r²SCAN predicts that AsCuHfSi (P4/nmm, no. 129) has a magnetic moment of 0.00 μB per atom.
r²SCAN gives O4Sc2Zn (Pnma, no. 62) a magnetic moment of 0.00 μB per atom.
r²SCAN gives Y2Ge (Cmcm) a magnetic moment of 0.00 μB per atom.
r²SCAN predicts that La4Mg (I4/mmm, no. 139) has a magnetic moment of 0.13 μB per atom.
r²SCAN+rVV10 predicts that In4SbAs3 (P-43m) has a magnetic moment of 0.00 μB per atom.
r²SCAN predicts that MgRh2W (P4/mmm, no. 123) has a magnetic moment of 0.00 μB per atom.
r²SCAN gives theta-Al2O3 a magnetic moment of 0.00 μB per atom.
r²SCAN gives Ir5Rh3 (P4/mmm, no. 123) a magnetic moment of 0.00 μB per atom.
r²SCAN predicts that SrAu2Al2 (I4/mmm) has a magnetic moment of 0.00 μB per atom.
r²SCAN predicts that Al3Co2Fe3 (R3m, no. 160) has a magnetic moment of 0.00 μB per atom.
r²SCAN predicts that Zn(C3H2O2N3)(HCO2) (Pca21, no. 29) has a magnetic moment of 0.00 μB per atom.
r²SCAN gives Y2TaPd9 (P4/mmm) a magnetic moment of 0.00 μB per atom.